Simulation summary

Task: estimate the vdW-DF2 result for orthorhombic CrIrSe (Cmcm).
Answer: ΔE_f -0.30 eV atom⁻¹

Task: estimate the RPA@PBEsol result for tetragonal MnFeGa (I4mm) (remark: doubtful: it includes the strain energy of another functional's geometry).
Answer: ΔE_f -0.06 eV atom⁻¹